| formula | space group | case | theory | result |
|---|---|---|---|---|
| Mg₄IrPdIn₂ | #187 | - | vdW-DF-cx | density of states within about 0.4 eV of the Fermi energy 0.438 states/eV per atom |
| C11b Ti₂Pd | - | (101) surface, 11.8 Å thick layer | PBEsol | work function Φ 3.36 eV |